DFT results

PBEsol ΔSCF on r2SCAN+rVV10 geometries predicts that a C atom (in a molecule with no bond to the surface; bonded to H, 2 C and Ru; one of 8 alike) of intact adsorbed Ru(EtCp)2 on β-Si3N4(0001) with 6.0 NH2 and 6.0 NH per nm² (coverage 0.67 per nm²) (remark: not checked against measurements) has a core-level C 1s binding-energy shift (relative to C bonded to H, 2 C and Ru in gaseous Ru(EtCp)2, a mean over 8 such atoms) of -0.83 eV. HSE06 ΔSCF on r2SCAN geometries predicts that a pair made of a C vacancy and H at an interstitial site in diamond (C) (charge -3, atom: C with 3 C at 1.48 Å, 1.7 Å from the defect) (remark: such values missed their lab check; one k-point can split like atoms by about 0.3 eV) has a core-level C 1s binding-energy shift (relative to the perfect crystal) of -6.25 eV. RPBE ΔSCF on r2SCAN+rVV10 geometries gives a C atom (bonded to N and 3 C) of intact adsorbed Ta(NtBu)(NEt2)3 on bare NiSi(010), in the setting Pnma, whose b is the shortest axis (coverage 0.44 per nm²) (remark: not checked against measurements; the thin slab distorts; the surface is metastable, as it has a lower form; the hole is probably overscreened in this small cell; a charge-transfer final state, so the main line may lie higher) a core-level C 1s binding-energy shift (relative to C bonded to N and 3 C in gaseous Ta(NtBu)(NEt2)3, after adding the adsorbate-free surface's work function) of 0.44 eV. r2SCAN ΔSCF on r2SCAN+rVV10 geometries gives a C atom (in CH4AlO; bonded to 3 H and Al) of the adsorbed product of the step O-AlMe2* + H2O → O-AlMe(OH)* + CH4 (earlier: AlMe3 monomer binds at O-H and loses Me as CH4) on non-crystalline HfO2 carrying 6.7 OH per nm² of surface (coverage 0.84 per nm²) (remark: not checked against measurements; one small patch, and a learned potential made the glass; the product may have lower forms) a core-level C 1s binding-energy shift (relative to C bonded to 3 H and Al in gaseous AlMe3) of -1.31 eV, an initial-state part of the C 1s shift (relative to C bonded to 3 H and Al in gaseous AlMe3) of -0.36 eV and a final-state (screening) part of the C 1s shift (relative to C bonded to 3 H and Al in gaseous AlMe3) of -0.95 eV. HSE06 ΔSCF on r2SCAN geometries gives P on C's site next to Si on C's site in 4H-SiC (P63mc) (4H polytype, charge +1, on the C site with 4 Si at 1.88 to 1.90 Å and the C site with 4 Si at 1.89 Å, atom: C with 4 Si at 1.87 to 1.91 Å, 3.1 Å from the defect) (remark: such values missed their lab check) a core-level C 1s binding-energy shift (relative to the same site in the perfect crystal) of 0.49 eV and a core-level C 1s binding-energy shift (relative to the mean over C's sites in the perfect crystal) of 0.51 eV. PBEsol ΔSCF on r2SCAN+rVV10 geometries predicts that a C atom (in C2H6N; bonded to 3 H and N; one of 2 alike) of the adsorbed product of the step Ti(NMe2)4 → Ti(NMe2)3* + NMe2* on pristine copper (100) substrate (coverage 0.99 per nm²) (remark: not checked against measurements; the product may have lower forms) has a core-level C 1s binding-energy shift (relative to C bonded to 3 H and N in gaseous Ti(NMe2)4, a mean over 8 such atoms, after adding the adsorbate-free surface's work function) of -0.96 eV. PBEsol ΔSCF on r2SCAN+rVV10 geometries gives a C atom (in C3H6O; bonded to O and 2 C, and to C of the surface) of reacted acetone (turned into C4H9O (with CH3 from the slab, on Si)) on amorphous SiO2 terminated with 2.1 OSiMe3 and 2.1 OH per nm² (coverage 0.69 per nm²) (remark: not checked against measurements; one small patch, and a learned potential made the glass; the surface is metastable, as it has a lower form; other products may be lower) a core-level C 1s binding-energy shift (relative to C bonded to O and 2 C in gaseous acetone) of -2.24 eV. RPBE ΔSCF on r2SCAN+rVV10 geometries predicts that a C atom (in C6H6, which has no bond to the surface; bonded to H and 2 C; one of 6 alike) of reacted (benzene)(1,3-cyclohexadiene)ruthenium (split into C6H8Ru (on O and Ru) and C6H6 (with no bond to the surface)) on Ru(0001), with a quarter layer of O in hcp hollows (2×2) (coverage 0.99 per nm²) (remark: not checked against measurements; other products may be lower; a charge-transfer final state, so the main line may lie higher) has a core-level C 1s binding-energy shift (relative to C bonded to H, 2 C and Ru in gaseous Ru(C6H6)(chd), a mean over 6 such atoms, after adding the adsorbate-free surface's work function) of -1.03 eV. PBEsol ΔSCF on r2SCAN+rVV10 geometries gives a C atom (bonded to H and C, and to Al of the surface) of intact adsorbed C2H2 on bare α-Al2O3(0001) (coverage 0.73 per nm²) (remark: not checked against measurements) a core-level C 1s binding-energy shift (relative to C bonded to H and C in gaseous C2H2) of -3.33 eV. PBEsol ΔSCF on r2SCAN+rVV10 geometries predicts that a C atom (bonded to H and 2 C, and to Pt of the surface) of intact adsorbed hexafluoroacetylacetone (enol) on bare Pt(111) (coverage 0.94 per nm²) (remark: not checked against measurements) has a core-level C 1s binding-energy shift (relative to C bonded to H and 2 C in gaseous Hhfac, after adding the adsorbate-free surface's work function) of -1.59 eV. r2SCAN ΔSCF on r2SCAN+rVV10 geometries gives a C atom (in C9H21O3Ti; bonded to 3 H and C; one of 6 alike) of the adsorbed product of the step Ti(OiPr)4 → Ti(OiPr)3* + OiPr* on clean TiN(100) slab (coverage 0.86 per nm²) (remark: not checked against measurements; not fully relaxed in its magnetic state; the product may have lower forms; the hole is probably overscreened in this small cell) a core-level C 1s binding-energy shift (relative to C bonded to 3 H and C in gaseous Ti(OiPr)4, after adding the adsorbate-free surface's work function) of -1.22 eV and a final-state (screening) part of the C 1s shift (relative to C bonded to 3 H and C in gaseous Ti(OiPr)4, after adding the adsorbate-free surface's work function) of -1.77 eV. PBEsol ΔSCF on r2SCAN+rVV10 geometries predicts that a C atom (bonded to 2 H and O, and to Si of the surface) of intact adsorbed HCHO on bare C54-TiSi2(001) (coverage 0.64 per nm²) (remark: not checked against measurements; the thin slab distorts; the surface is metastable, as it has a lower form) has a core-level C 1s binding-energy shift (relative to C bonded to 2 H and O in gaseous HCHO, after adding the adsorbate-free surface's work function) of -5.10 eV.